Calculated properties

wurtzite ZnO (P63mc), N on O's site, charge +2, spin 1/2, about Cs symmetry, nucleus: Zn with 2 O at 1.91 Å, 1 N at 1.93 Å and 2 Zn at 2.75 Å, 1.93 Å from the atom with the most spin by r2SCAN on HSE06 geometries (remark: this charge is never the stable one; the isotropic part lacks core polarization) → isotropic hyperfine coupling constant of ⁶⁷Zn -22.8 MHz, ⁶⁷Zn dipolar hyperfine coupling T (A∥ = a_iso + 2T) -1.24 MHz